{"formula": "Y3MoC3", "sg": "Cmcm", "case": "neutral Y vacancy (site 2 of 2), 28-atom cell, from the pure elements", "xc": "PET-OMat-S (machine-learned potential)", "defect formation energy [eV]": 5.04}
{"formula": "perovskite LaZrNO2", "case": "neutral oxygen monovacancy, 40-atom supercell, elemental reference states", "xc": "HSE06 hybrid DFT", "defect formation energy [eV]": 6.45}